Computed values

Task: estimate the r2SCAN meta-GGA result for missing O atom near the interface of amorphous SiO$_2$ with amorphous InGaZnO$_4$ (a-InGaZnO$_4$ side, 2.2 Å from interface 1, local coordination 1 Ga + 1 In + 1 Zn) (remark: one site in one model; shallow levels aren't counted; a lower structure may be missing).
Answer: stable charge state across the a-InGaZnO$_4$ band gap 2 e